1. HfO2 with a TlV metal gate: DFT-r2SCAN (remark: a learned potential made the glass) work function Φ of the detached electrode 3.692 eV, unrelaxed W_sep 0.576 J/m²
2. crystalline MoZrN2 on amorphous HfO2 with 4.5 O/nm² between them: DFT-r2SCAN (remark: a learned potential made the glass) work function Φ of the detached electrode 5.278 eV
3. crystalline TaN on amorphous Al2O3 with 7 O/nm² between them: DFT-r2SCAN (remark: a learned potential made the glass; this method failed its lab check) effective metal work function 5.960 eV
4. PtSi on Si(001), with segregated Zn: DFT-r2SCAN interfacial energy σ 0.78 J/m²
5. Cu (111)/CrB-structured TaB (101) interface: r²SCAN+rVV10 ideal work of separation (W_sep) 3.50 J/m², work of adhesion (limited to the metal's work of cohesion) 3.50 J/m², wetting angle 27 deg, interfacial separation 1.55 Å
6. C2/c Y2GeO5(20-1) on Imma Ca3GeO(100): r²SCAN+rVV10 separation work 1.39 J/m², closest atomic contact across the interface 2.22 Å, potential step due to the interface dipole 0.90 eV
7. Ga (010)/lithium niobate-structured LiTaO3 (11−20) interface: r²SCAN+rVV10 interfacial separation 1.62 Å
8. Pt2B (0001)/TiSi (110) interface: r²SCAN+rVV10 separation work 3.58 J/m², closest atomic contact across the interface 2.41 Å, CPD 1.27 eV
9. I4/mmm WSi2(101) on C2/m BiS2(10-1): r²SCAN+rVV10 closest atomic contact across the interface 2.18 Å, potential step due to the interface dipole 0.12 eV
10. Pnma Cr3C2(001) on I-42d CdSnAs2(100): r²SCAN+rVV10 closest atomic contact across the interface 2.39 Å, potential step due to the interface dipole 0.09 eV
11. 4H-SiC/Si0.8Ca0.2O1.8 interface: dielectric-dependent PBE0 (remark: a learned potential made the glass) theoretical dielectric film band gap (E_g) 8.372 eV
12. O_As substitutional defect at the interface between Pd(001) and GaAs(001), 1.56×10¹⁴ cm⁻²: DFT-HSE06 (remark: a coarse k-mesh; an idealized interface; the same calculation in r2SCAN failed its lab check on Si and Ge) change in electron barrier height upon doping -0.29 eV